Calculated properties

MACE-MPA-0 (machine-learned potential) gives Ba2FeNbO6 (P4/mmm) (started as Amm2) an energy relative to the P4/mmm phase of 0.00 meV/atom. GGA-PBEsol gives B2 NiAl (Pm3̄m) (biaxial ε∥ = -0.75%, (001) plane) a D_calc of 6.083 g/cm3, a mean nearest-neighbour (NN) spacing of 2.477 Å, a shortest Al–neighbor distance in the first coordination shell of 2.477 Å, a maximum first-shell bond length around aluminum of 2.477 Å and a strain perpendicular to the (001) plane of 1.198 %. When unstrained NiAl (B2, Pm-3m) is measured, the density is 5.9 g/cm³ (approximate). GGA-PBE gives ScTaO₄ (P2₁) (with the lattice vectors of YTaO₄) a calculated VBM–CBM gap of 3.18 eV. GGA-PBEsol predicts that CaAl₂ (Fd3̄m) (with the lattice vectors of CaPd₂) has a calculated VBM–CBM gap of 0.00 eV. GGA-PBEsol gives SrSnHf₂O₆ (P4/mmm) (pressure: 4 GPa) a volume per atom of 13.6 Å³/atom. GGA-PBEsol predicts that TiTaNbCo₉ (P4mm) (biaxial ε∥ = +3%, (110) plane) has a calculated VBM–CBM gap of 0.00 eV. MACE-MPA-0 (machine-learned potential) predicts that SrAl2ZrO6 (I-42m) has a formation energy per atom of -3.14 eV atom⁻¹. PET-OMat-S (machine-learned potential) predicts that FeCoPdNi (Pmmm) has a volume per atom of 12.3 Å³/atom. GGA-PBEsol predicts that GaAl2PAs2 (P3m1) (+2% biaxial strain in the (0001) plane) (remark: doubtful) has an ε(0) of 12.9. SevenNet-l3i5 (machine-learned potential) gives CoNiGeSi (Pmm2) (-2.25% uniaxial strain along [100], other dimensions held) a strain energy of 3.446 meV/atom and a uniaxial stress (+ tensile, − compressive) of -4.113 GPa. PBE0@PBE predicts that GeBiSb3Te7 (P3m1) (-2.4% uniaxial strain along [1-100]) (remark: doubtful: the step to a band edge, which was taken from another method's bands, may not hold here) has a calculated lowest direct bandgap of 0.731 eV. HSE06@PBE gives InGaAlN₃ (Cmc2₁) (pressure: 10 GPa) a calculated VBM–CBM gap of 2.88 eV.